Compound  Symmetry  Method  Result
triclinic V$_3$BiSr$_2$O$_{11}$  P$\bar{1}$, No. 2  r2SCAN meta-GGA  n(O 2p) per atom summed over filled states 4.9; centre of gravity of the occupied O 2p states with respect to the top of the valence band -2.29 eV
monoclinic IrMo$_3$Ta$_6$  P2$_1$/m, No. 11  r2SCAN meta-GGA  n(Ta 5d) per atom summed over filled states 3.9; occupied Ta 5d band center relative to the Fermi level -2.30 eV; n(Mo 4d) per atom summed over filled states 5.3; occupied Mo 4d band center relative to the Fermi level -2.18 eV; n(Ir 5d) per atom summed over filled states 7.8; occupied Ir 5d band center relative to the Fermi level -3.87 eV
tetragonal ZnRh$_4$Ca$_2$As$_3$  P$\bar{4}$m2, No. 115  r2SCAN meta-GGA  n(Rh 4d) per atom summed over filled states 8.5; occupied Rh 4d band center relative to the Fermi level -2.79 eV; n(Zn 3d) per atom summed over filled states 10; occupied Zn 3d band center relative to the Fermi level -7.50 eV; n(As 4s) per atom summed over filled states 1.6; occupied As 4s band center relative to the Fermi level -12.10 eV
orthorhombic Al$_3$Au$_2$NiZr$_2$Hf  Amm2, No. 38  r2SCAN meta-GGA  n(Au 5d) per atom summed over filled states 9.4; occupied Au 5d band center relative to the Fermi level -5.83 eV; n(Al 3p) per atom summed over filled states 2.5; occupied Al 3p band center relative to the Fermi level -3.31 eV
tetragonal SnPd$_4$Ba$_2$Ge$_3$  P$\bar{4}$m2, No. 115  r2SCAN meta-GGA  n(Sn 5p) per atom summed over filled states 2.8; occupied Sn 5p band center relative to the Fermi level -2.75 eV; n(Ge 4s) per atom summed over filled states 1.6; occupied Ge 4s band center relative to the Fermi level -8.46 eV; n(Ge 4p) per atom summed over filled states 3.0; occupied Ge 4p band center relative to the Fermi level -2.78 eV
monoclinic AcCN$_2$Br  P2$_1$/m, No. 11  r2SCAN meta-GGA  n(Ac 6d) per atom summed over filled states 1.2; centre of gravity of the occupied Ac 6d states with respect to the top of the valence band -2.98 eV; n(Ac 5f) per atom summed over filled states 0.4; centre of gravity of the occupied Ac 5f states with respect to the top of the valence band -2.42 eV; n(C 2p) per atom summed over filled states 1.9; centre of gravity of the occupied C 2p states with respect to the top of the valence band -4.44 eV
hexagonal Sn$_2$IrZr$_6$  P$\bar{6}$2m, No. 189  r2SCAN meta-GGA  n(Sn 5p) per atom summed over filled states 3.0; occupied Sn 5p band center relative to the Fermi level -2.65 eV
monoclinic Pd$_2$NiSe$_6$  C2/m, No. 12  r2SCAN+rVV10  n(Ni 3d) per atom summed over filled states 8.6; occupied Ni 3d band center relative to the Fermi level -2.96 eV; n(Pd 4d) per atom summed over filled states 8.7; occupied Pd 4d band center relative to the Fermi level -4.21 eV; n(Se 4p) per atom summed over filled states 4.3; occupied Se 4p band center relative to the Fermi level -3.41 eV
orthorhombic MoW$_2$TaB$_4$  Pmm2, No. 25  r2SCAN meta-GGA  n(Ta 5d) per atom summed over filled states 4.0; occupied Ta 5d band center relative to the Fermi level -4.09 eV; n(W 5d) per atom summed over filled states 4.9; occupied W 5d band center relative to the Fermi level -4.12 eV; n(Mo 4d) per atom summed over filled states 5.2; occupied Mo 4d band center relative to the Fermi level -4.01 eV
tetragonal SnNi$_2$Er$_2$  P4/mbm, No. 127  r2SCAN meta-GGA  n(Sn 5p) per atom summed over filled states 3.0; occupied Sn 5p band center relative to the Fermi level -2.89 eV
Y2Pt4CuP3  P-4m2  r2SCAN meta-GGA  n(Y 4d) per atom summed over filled states 2.1; occupied Y 4d band center relative to the Fermi level -3.18 eV; n(Pt 5d) per atom summed over filled states 8.8; occupied Pt 5d band center relative to the Fermi level -4.32 eV; n(Cu 3d) per atom summed over filled states 9.7; occupied Cu 3d band center relative to the Fermi level -3.06 eV
cubic RhKRb$_2$F$_6$  Fm$\bar{3}$m, No. 225  r2SCAN meta-GGA  n(Rb 4p) per atom summed over filled states 6.0; centre of gravity of the occupied Rb 4p states with respect to the top of the valence band -9.98 eV; n(K 3p) per atom summed over filled states 6.0; centre of gravity of the occupied K 3p states with respect to the top of the valence band -11.93 eV; n(Rh 4d) per atom summed over filled states 7.1; centre of gravity of the occupied Rh 4d states with respect to the top of the valence band -1.79 eV
monoclinic BiY$_6$Sb$_2$As$_3$  C2/m, No. 12  r2SCAN+rVV10  n(Y 4d) per atom summed over filled states 1.9; n(Bi 6s) per atom summed over filled states 1.6; occupied Bi 6s band center relative to the Fermi level -10.63 eV; n(Bi 6p) per atom summed over filled states 3.8; occupied Bi 6p band center relative to the Fermi level -2.01 eV; n(Sb 5s) per atom summed over filled states 1.5
monoclinic VRaTlS$_4$  P2$_1$/m, No. 11  r2SCAN+rVV10  n(Tl 6s) per atom summed over filled states 1.9; centre of gravity of the occupied Tl 6s states with respect to the top of the valence band -3.66 eV; n(Tl 6p) per atom summed over filled states 0.9; n(V 3d) per atom summed over filled states 3.7; centre of gravity of the occupied V 3d states with respect to the top of the valence band -2.20 eV; n(S 3p) per atom summed over filled states 4.7
hexagonal Sn$_3$BaO$_4$  P$\bar{6}$2c, No. 190  r2SCAN meta-GGA  n(O 2p) per atom summed over filled states 5.0; centre of gravity of the occupied O 2p states with respect to the top of the valence band -3.33 eV
orthorhombic MgSrBaSbP  Cmc2$_1$, No. 36  r2SCAN+rVV10  n(P 3p) per atom summed over filled states 5.0; centre of gravity of the occupied P 3p states with respect to the top of the valence band -1.69 eV
hexagonal In$_5$NiSc$_3$  P$\bar{6}$2m, No. 189  r2SCAN meta-GGA  n(In 5p) per atom summed over filled states 2.5; occupied In 5p band center relative to the Fermi level -3.03 eV
KMnOsO6  P312  r2SCAN meta-GGA  n(K 3p) per atom summed over filled states 6.0; centre of gravity of the occupied K 3p states with respect to the top of the valence band -11.93 eV; n(Mn 3d) per atom summed over filled states 4.8; centre of gravity of the occupied Mn 3d states with respect to the top of the valence band -3.92 eV; n(Os 5d) per atom summed over filled states 4.8; centre of gravity of the occupied Os 5d states with respect to the top of the valence band -6.03 eV
orthorhombic PtFe$_5$  Cmmm, No. 65  r2SCAN meta-GGA  n(Fe 3d) per atom summed over filled states 6.7; occupied Fe 3d band center relative to the Fermi level -2.75 eV; n(Pt 5d) per atom summed over filled states 9.0; occupied Pt 5d band center relative to the Fermi level -4.60 eV
orthorhombic PtYbGe  Pnma, No. 62  r2SCAN meta-GGA  n(Yb 5d) per atom summed over filled states 1.9; occupied Yb 5d band center relative to the Fermi level -3.87 eV; n(Yb 4f) per atom summed over filled states 13.7; occupied Yb 4f band center relative to the Fermi level -0.33 eV; n(Pt 5d) per atom summed over filled states 8.9; occupied Pt 5d band center relative to the Fermi level -3.65 eV
tetragonal Sn$_2$Y$_2$Ca  P4/mbm, No. 127  r2SCAN meta-GGA  n(Y 4d) per atom summed over filled states 2.1; occupied Y 4d band center relative to the Fermi level -1.60 eV; n(Sn 5s) per atom summed over filled states 1.4; occupied Sn 5s band center relative to the Fermi level -7.60 eV; n(Sn 5p) per atom summed over filled states 3.3; occupied Sn 5p band center relative to the Fermi level -2.26 eV
tetragonal Rh$_2$EuSi$_2$  I4/mmm, No. 139  r2SCAN meta-GGA  n(Si 3p) per atom summed over filled states 2.7; occupied Si 3p band center relative to the Fermi level -3.74 eV
monoclinic MoTaCe$_2$N$_6$  P2$_1$/c, No. 14  r2SCAN meta-GGA  n(Mo 4d) per atom summed over filled states 3.7; occupied Mo 4d band center relative to the Fermi level -4.76 eV; n(N 2p) per atom summed over filled states 3.9; occupied N 2p band center relative to the Fermi level -3.61 eV
triclinic C$_{28}$H$_{28}$N$_2$O$_8$  P$\bar{1}$, No. 2  r2SCAN+rVV10  n(C 2p) per atom summed over filled states 2.7; centre of gravity of the occupied C 2p states with respect to the top of the valence band -4.83 eV; n(H 1s) per atom summed over filled states 0.7; centre of gravity of the occupied H 1s states with respect to the top of the valence band -5.07 eV; n(O 2p) per atom summed over filled states 4.5; centre of gravity of the occupied O 2p states with respect to the top of the valence band -3.73 eV
Zr4Ni2Ga5  P2/m  r2SCAN meta-GGA  n(Zr 4d) per atom summed over filled states 3.1; occupied Zr 4d band center relative to the Fermi level -2.24 eV; n(Ni 3d) per atom summed over filled states 8.8; occupied Ni 3d band center relative to the Fermi level -2.47 eV; n(Ga 4s) per atom summed over filled states 1.1; occupied Ga 4s band center relative to the Fermi level -6.62 eV
tetragonal InRh$_2$Mg$_2$Sc$_5$  P4/mbm, No. 127  r2SCAN meta-GGA  n(Sc 3d) per atom summed over filled states 1.8; occupied Sc 3d band center relative to the Fermi level -1.67 eV; n(Rh 4d) per atom summed over filled states 8.5; occupied Rh 4d band center relative to the Fermi level -2.85 eV; n(In 5s) per atom summed over filled states 1.3; occupied In 5s band center relative to the Fermi level -5.76 eV
orthorhombic Ti$_2$ZrS  Pnma, No. 62  r2SCAN meta-GGA  n(Zr 4d) per atom summed over filled states 3.3; occupied Zr 4d band center relative to the Fermi level -1.88 eV; n(Ti 3d) per atom summed over filled states 3.0; occupied Ti 3d band center relative to the Fermi level -1.51 eV; n(S 3p) per atom summed over filled states 4.5; occupied S 3p band center relative to the Fermi level -6.32 eV
monoclinic TiPu$_2$Li$_3$S$_6$  C2/m, No. 12  r2SCAN meta-GGA  n(Pu 6d) per atom summed over filled states 2.1; n(Pu 5f) per atom summed over filled states 5.3; centre of gravity of the occupied Pu 5f states with respect to the top of the valence band -0.87 eV; n(Ti 3d) per atom summed over filled states 2.6; centre of gravity of the occupied Ti 3d states with respect to the top of the valence band -2.57 eV; n(S 3p) per atom summed over filled states 4.8
monoclinic Ag$_3$LaP$_2$S$_8$  C2/c, No. 15  r2SCAN meta-GGA  n(Ag 4d) per atom summed over filled states 9.9; centre of gravity of the occupied Ag 4d states with respect to the top of the valence band -3.04 eV; n(La 5d) per atom summed over filled states 1.7; n(La 4f) per atom summed over filled states 0.2; centre of gravity of the occupied La 4f states with respect to the top of the valence band -1.73 eV; n(P 3p) per atom summed over filled states 2.8
tetragonal RuLaCa$_2$Ba  P4/mmm, No. 123  r2SCAN meta-GGA  n(Ba 5p) per atom summed over filled states 6.0; occupied Ba 5p band center relative to the Fermi level -14.60 eV; n(La 5d) per atom summed over filled states 2.5; occupied La 5d band center relative to the Fermi level -1.56 eV; n(La 4f) per atom summed over filled states 0.2; occupied La 4f band center relative to the Fermi level -1.40 eV
triclinic RePb$_2$F$_8$  P$\bar{1}$, No. 2  r2SCAN+rVV10  n(F 2p) per atom summed over filled states 5.6; centre of gravity of the occupied F 2p states with respect to the top of the valence band -4.96 eV
monoclinic Ag$_5$Pt$_2$La$_4$  P2/m, No. 10  r2SCAN meta-GGA  n(La 5d) per atom summed over filled states 2.2; occupied La 5d band center relative to the Fermi level -2.46 eV; n(La 4f) per atom summed over filled states 0.2; occupied La 4f band center relative to the Fermi level -2.51 eV; n(Pt 5d) per atom summed over filled states 8.9; occupied Pt 5d band center relative to the Fermi level -3.59 eV